Q: What does transition-state theory on rev-vdW-DF2//r2SCAN+rVV10 give for the reaction Mo(CO)6 → MoC6O6(NH2)* (in which the surface's Si-N bond parts, with what it took from the surface in brackets) at a full inhibitor layer of acetylacetone (enol) (bound by Hacac + NH2* → C5H7O2* + NH3; 3.4 per nm²), less one molecule per cell, on a-Si₃N₄ with 4.3 NH₂/nm² and 4.3 NH/nm² (1.16 nm² slab cell, gas phase at 10 Pa) (remark: not checked against measurements; an unconfirmed saddle; its edge-sharing tetrahedra may be unusually reactive; one patch of a glass that a learned potential made; the product can fall back, so it assumes a further step that takes 1 s; the slab has a lower form; with estimated vibrations)?
A: The log10 of the net turnover frequency in s⁻¹ at 150 °C, neglecting competing reactions is -17.8, the log10 of the net turnover frequency in s⁻¹ at 250 °C, neglecting competing reactions is -16.9 and the log10 of the net turnover frequency in s⁻¹ at 350 °C, neglecting competing reactions is -16.4.

Task: estimate the rev-vdW-DF2 result for MoOCl₄ on clean C54-TiSi₂(001) (molecularly adsorbed at 0.64 per nm²) (remark: partly dissociated, with a bond stretched by over 18%; the thin slab distorts; the surface is metastable, as it has a lower form; at best metastable, as a reacted form is lower in r2SCAN+rVV10).
Answer: shortest bond from adsorbate O to surface Ti 1.82 angstrom

Q: What does HSE06 + Boltzmann transport with a constant mean free path give for HfBi₂ in Pnnm (geometry optimized at the r²SCAN level, axis convention c < a < b) (remark: the same calculation in r2SCAN missed its lab check; without dispersion, so weakly bound layers or chains may lie too far apart; the mean Hall coefficient's sign depends on the scattering that is assumed; so anisotropic that a polycrystal's value can lie far from the mean)?
A: The apparent Hall density at T = 295 K based on the magnitude of the average R_H is 0.257 ×10²² cm⁻³ and the carrier Hall mobility normalised to a mean free path of 1 nm at 295 K is 3.18 cm²/(V s).

Q: What does r²SCAN give for a Zn atom (bonded to 4 O; 3.42 Å from the defect) at an O vacancy (charge 0; the missing O was bonded to 2 In and 1 Ga; nearest metals In at 1.7 Å, Ga at 1.7 Å, In at 1.8 Å, Zn at 3.4 Å and In at 3.8 Å) in amorphous InGaZnO4 of low density (4.75 g/cm³) (remark: such values missed their lab check; a learned potential made the glass)?
A: The ⁶⁷Zn NMR quadrupolar coupling parameter C_Q is -26.8 MHz and the η (EFG) is 0.41.

Q: What does r²SCAN give for an In atom (bonded to 5 O; 3.82 Å from the defect) at interstitial H (charge +1; as a hydroxyl; nearest metals Zn at 2.4 Å, Zn at 2.4 Å, In at 2.7 Å, In at 2.8 Å and In at 2.8 Å) in In-Ga-Zn oxide (amorphous, 2:1:3 metal atomic ratio) (remark: not checked against measurements; a learned potential made the glass; without the cell's charged background, about 0.2 eV higher per unit of positive charge; with the core hole its sign may differ)?
A: The In 1s XPS binding energy shift (initial-state approximation) referenced to the mean of all In sites in the defect-free film is 0.06 eV and the initial-state In 1s core-level binding energy shift relative to the same atom in the defect-free structure is 0.14 eV.

Task: estimate the dielectric-dependent r2SCAN hybrid on r2SCAN geometries result for 90° Shockley partials in ZnTe in F4̄3m (Burgers vector 1/6⟨112⟩, line along ⟨110⟩, glide plane (111), core structure: glide set, unreconstructed, dipole array with cores 20 Å apart) (remark: not checked against measurements).
Answer: average line energy of the Te- and Zn-terminated dislocation cores, sum of core, elastic strain and fault terms 0.456 eV/Å

Q: What does HSE06 give for a near-interface N dangling bond back-bonded to two Si and one Al for Si₃N₄ on polar Al₀.₂₅Ga₀.₇₅N faces (1.2 Å into the amorphous Si3N4 from interface 1, the metal face, (0001), of Al0.25Ga0.75N against Si3N4, total charge 0, reaction: N-H + H′2 → N-H′ + HH′) (remark: one path at one site in one model; an end point may not be fully relaxed; more than one step, with one saddle converged; not checked against measurements)?
A: The barrier for the forward reaction is 1.25 eV.

Task: estimate the r²SCAN result for sphalerite-type AlN with Ca and Hf occupying 16.7% and 16.7% of the cation sublattice, respectively (zero pressure, one Al₃₂Ca₈Hf₈N₄₈ SQS) (remark: not checked against measurements).
Answer: energy difference from the wurtzite phase, E − E_wurtzite 73.8 meV per formula unit

Task: estimate the r²SCAN result for a free-standing 0.6 nm diameter [110] nanowire of TiAl in P4/mmm (indices of the four-atom cell, 5 atoms per repeat, as Al3Ti2, 300 K, current along the wire) (remark: not checked against measurements; magnetic here, unlike the bulk, perhaps spuriously; another spin state competes).
Answer: ballistic conductance at E − E_F = -0.2 eV 1.70 G₀, ballistic conductance at E − E_F = -0.1 eV 2.43 G₀, ballistic conductance at E − E_F = +0.1 eV 3.09 G₀ and ballistic conductance at E − E_F = +0.2 eV 3.22 G₀

Task: estimate the r2SCAN+rVV10//rev-vdW-DF2 result for cubic Sc2O3 in Ia-3 (remark: not checked against measurements; counts from a magnetic state of an element, which rev-vdW-DF2 finds nonmagnetic).
Answer: Gibbs energy of formation, harmonic approximation, 200 °C, O₂ pressure 1 bar, from solid Sc -3.628 eV/atom, Gibbs energy of formation, harmonic approximation, 300 °C, O₂ pressure 1 bar, from solid Sc -3.569 eV/atom and Gibbs energy of formation, harmonic approximation, 400 °C, O₂ pressure 1 bar, from solid Sc -3.511 eV/atom

Task: estimate the r2SCAN+rVV10 with PBEsol's Born charges and ε∞ result for the perovskite polymorph of LaGaO₃ (fully relaxed Pnma, axes a_pc ≤ b_pc ≤ c_pc, single-domain response at 0 K and constant strain).
Answer: min. principal dielectric constant (static) 24.3, median eigenvalue of the static permittivity tensor ε_s 24.7 and largest eigenvalue of the static dielectric tensor 30.3

Q: What does r²SCAN give for a Zn atom (neighbours O at 1.96, 1.98, 1.99 and 2.07 Å; nearest metal In at 2.98 Å; 2.23 Å from the defect) at an O vacancy (charge +1; the missing O was bonded to 1 Ga and 3 Zn; nearest metals Ga at 1.8 Å, Zn at 2.1 Å, Zn at 2.2 Å, Zn at 2.2 Å and In at 2.9 Å) in amorphous In-Ga-Zn oxide (In:Ga:Zn = 1:1:2) (remark: a learned potential made the glass; it may ionize in a larger cell; this form is never the stable one in HSE06)?
A: The s contribution to the local spin moment in the PAW sphere is 0.005 electrons, the p-orbital spin population in the atom's PAW sphere is 0.004 electrons and the d contribution to the atomic spin moment inside the PAW sphere is 0.007 electrons.

Q: What does rev-vdW-DF2 give for SF4 adsorbed on Ru(0001), with a full layer of H in fcc hollows (coverage 0.99 per nm², intact) (remark: not checked against measurements)?
A: The energy of adsorption, negative when adsorption is favorable is -0.25 eV.

Task: estimate the scalar-relativistic r2SCAN result for the isolated neutral He–Al diatomic system (lowest-energy state found, with respect to the isolated atoms) (remark: not checked against measurements).
Answer: potential energy of interaction with the atoms 0.6 Å apart 66.32 eV, potential energy of interaction with the atoms 0.7 Å apart 40.83 eV, potential energy of interaction with the atoms 0.8 Å apart 25.31 eV, potential energy of interaction with the atoms 0.9 Å apart 15.89 eV, potential energy of interaction with the atoms 1 Å apart 10.15 eV and potential energy of interaction with the atoms 1.1 Å apart 6.646 eV

Task: estimate the HSE06 result for Ga-substituted wurtzite Al₀.₇₅Sc₀.₂₅N (16.7% cation-site substitution) (zero pressure, one Al₂₈Sc₁₂Ga₈N₄₈ SQS) (remark: the same calculation in r2SCAN+rVV10 missed its lab check).
Answer: ε_∞ perpendicular to c 4.75 and ε∞ (E ∥ c) 4.94

Q: What does PBE0-D3(BJ)//ωB97X-D3(BJ) give for the gas-phase dissociative electron attachment e⁻ + PCl2(OEt) → PCl(OEt) + Cl⁻ (remark: not checked against measurements)?
A: The reaction threshold energy from thermochemistry at 0 K is 0.02 eV.